crystal & space group & theory & electron effective mass m* [m₀] \\
\hline
ScGaSb$_{2}$ & P3m1 & PBE & 0.61 \\